Computed values

| compound | space group | case | method | result |
|---|---|---|---|---|
| AgCu2Al | P-6m2, hexagonal | with the lattice vectors of AgCu2Sn | rev-vdW-DF2 | density of electronic states g(E) within roughly 0.2 eV on either side of the Fermi level 0.357 states/eV per atom |
| A15 Nb3Sn | Pm-3n | - | DFT (PBE) | density of electronic states g(E) within roughly 0.2 eV on either side of the Fermi level 1.448 states/eV per atom |
| RuIrAgTi | P3m1, trigonal | - | DFT (PBEsol) | density of electronic states g(E) within roughly 0.2 eV on either side of the Fermi level 1.313 states/eV per atom; average band velocity magnitude at EF 2.544 10⁵ m/s; unscreened plasma energy averaged over polarisation directions 4.392 eV; Drude ħω_p (ab-plane component) 4.866 eV; intraband plasma frequency ωp (E ∥ c) 3.244 eV; orientationally averaged ρλ figure of merit 7.920 10⁻¹⁶ Ω m² |
| AlNi | R-3m, rhombohedral | - | DFT (PBE) | density of electronic states g(E) within roughly 0.2 eV on either side of the Fermi level 0.405 states/eV per atom; average band velocity magnitude at EF 6.290 10⁵ m/s |
| TiP-type zirconium monoarsenide | - | (0001)-plane biaxial strain: +3.6% | DFT (r2SCAN) | density of electronic states g(E) within roughly 0.2 eV on either side of the Fermi level 0.373 states/eV per atom; strain-induced change in total energy 30.02 meV atom⁻¹; average of the two in-plane principal stresses (tension taken as positive) 6.297 GPa |
| C15 LaPt2 | Fd-3m, cubic | - | DFT (r2SCAN) | density of electronic states g(E) within roughly 0.2 eV on either side of the Fermi level 0.353 states/eV per atom |
| HfRuPtSi2 | I-4m2, tetragonal | - | DFT (PBEsol) | density of electronic states g(E) within roughly 0.2 eV on either side of the Fermi level 0.352 states/eV per atom; isotropic shear modulus μ (Hill approximation) 93.01 GPa; E_VRH 243.9 GPa; C11 325.9 GPa; C12 166.4 GPa; C13 144.1 GPa |
| TaAs | P-62m | - | MS2 | density of electronic states g(E) within roughly 0.2 eV on either side of the Fermi level 0.361 states/eV per atom |